According to r2SCAN+rVV10, the band of the antisymmetric deformation of BH3 bonded to Si (2 modes per cell) at the reacting site after the step B2H6(g) → BH3* + BH3(g) (at an adatom and the nearest rest atom (bare Si and bare Si)) on clean Si(111)-2×2 with adatoms (1.5 nm² surface cell) (remark: the product may have lower forms) has an intensity-weighted mean harmonic frequency of 1099 cm^-1 and a harmonic wavenumber after deuteration (H → D) of 798 cm^-1.

According to rev-vdW-DF2, the band of the Si-O stretch of OH bonded to Si (mixed with the motion of the slab's own bonds; one mode per cell) at the reacting site after the step O-H* + RuCp2 → O-Ru(C5H5)* + CpH on Q³ α-cristobalite SiO$_{2}$(101) surface (4.9 SiOH nm⁻²) (1.6 nm² surface cell) (remark: such values missed their lab check in r2SCAN+rVV10; the product may have lower forms) has a wave number (harmonic) of 893 cm^-1.

According to GGA-PBEsol, the band of the Mo-O stretch of O bonded to Hf and Mo (the lower in wavenumber of 2 such; one mode per cell) at the reacting site after the step MoO2Cl2 → MoO2Cl* + Cl* on bare monoclinic HfO2(-111) (1.3 nm² cell) (remark: such values missed their lab check in r2SCAN+rVV10; the product may have lower forms) has a wave number (harmonic) of 828 cm^-1.

At the r2SCAN+rVV10 level, the band of the bend of OH bonded to two Al (the 6th highest in wavenumber of 6 such; one mode per cell) on amorphous Al2O3 with 7.2 OH per nm² (1.1 nm² cell) (remark: such values missed their lab check in r2SCAN+rVV10; one small patch, and a learned potential made the glass) shows a wave number (harmonic) of 720 cm^-1.

According to r2SCAN+rVV10, the band of the rock of NH2 bonded to Si (mixed with the bend of NH bonded to two Si; 7 modes per cell) at the reacting site before the step N-MoF5* + NH3 → N-MoF4(NH2)* + HF (earlier: MoF6 binds at N-H and loses F as HF; one surface proton had also moved) on β-Si$_{3}$N$_{4}$(0001) functionalized with NH$_{2}$ at 6.0/nm² and NH at 6.0/nm² (1.5 nm² surface cell) (remark: such values missed their lab check in r2SCAN+rVV10; less sure, as it couples to atoms that were held) has an intensity-weighted mean harmonic frequency of 842 cm^-1 and a harmonic wavenumber after deuteration (H → D) of 666 cm^-1.

At the r2SCAN+rVV10 level, a gain peak (mostly the O-H stretch of weakly hydrogen-bonded OH bonded to three Mg) in the infrared difference spectrum (after less before, reacting groups only, field normal to the surface, 20 cm-1 line width) of the step O-H* + HfCl4 → O-HfCl3* + HCl on hydroxylated MgO(111), with 13.1 bridging OH per nm² (0.9 nm² cell) (remark: such values missed their lab check in r2SCAN+rVV10; the product may have lower forms) shows a wave number (harmonic) of 3723 cm^-1.